LDA gives the V_{Be}^0 defect (site 5 of 5) in monoclinic Be5ZnO6 in Cm, #8 (36-atom cell, chemical potentials of the pure elements) an E_f of 8.7 eV.

r²SCAN predicts that the B_{i}^0 defect in FeB-type hafnium monosilicide in Pnma, #62 (Hf-rich case, periodic cell with 32 atoms) has an E_f of 1.9 eV.

GGA-PBE gives a neutral O vacancy (site 2 of 2) in SnO2 in I4/m (36-atom cell, O-rich) (remark: doubtful: it includes the strain energy of another functional's geometry) an E_f of 3.3 eV.

SevenNet-0+D3(BJ) (machine-learned potential) gives the Sn_{Se}^0 defect (site 2 of 3) in trigonal HfSnSSe3 in P3m1, #156 (24-atom cell, chemical potentials of the pure elements) an E_f of 1.9 eV.